When a neutral vacancy on the antimony sublattice in rosiaite-type SrSb2O6 (antimony-rich environment) is calculated with r2SCAN meta-GGA, the formation energy before relaxation is 13.76 eV and the total moment difference (final − initial) is 1 μB.

We ran r2SCAN+rVV10 on a neutral vacancy on the sulfur sublattice in Zn4CdTe4S (Imm2, No. 44) (sulfur-rich environment) and found that its formation energy before relaxation is 4.12 eV and its total moment difference (final − initial) is 0.0 μB.

We ran r2SCAN+rVV10 on a neutral vacancy on the bismuth sublattice in Bi2ZnBa (I4/mmm, No. 139) (4c position, (x, y, z) = (0, 0.5, 0), bismuth-rich environment) and found that its formation energy before relaxation is 1.25 eV.

We ran r2SCAN meta-GGA on a neutral vacancy on the scandium sublattice in Sc6AsS5 (C2/m, No. 12) (8j site at (0.25, 0.33, 0.75), Sc-rich conditions) and found that its formation energy before relaxation is 1.35 eV and its total moment difference (final − initial) is 0.0 μB.

We ran r2SCAN meta-GGA on a neutral vacancy on the nickel sublattice in beta-AlNi (nickel-rich environment) and found that its formation energy before relaxation is 1.19 eV and its total moment difference (final − initial) is 0.0 μB.

We ran r2SCAN meta-GGA on a neutral vacancy on the molybdenum sublattice in D019 Ir3Mo (molybdenum-rich environment) and found that its formation energy before relaxation is 2.57 eV and its total moment difference (final − initial) is 0.0 μB.

When a neutral vacancy on the selenium sublattice in GaZn2AgSe4 (I-42m, No. 121) (selenium-rich environment) is calculated with r2SCAN meta-GGA, the formation energy before relaxation is 4.08 eV and the total moment difference (final − initial) is 0.0 μB.

When a neutral vacancy on the tin sublattice in SnGa5Ba5 (P-6m2, No. 187) (tin-rich environment) is calculated with r2SCAN meta-GGA, the formation energy before relaxation is 2.78 eV.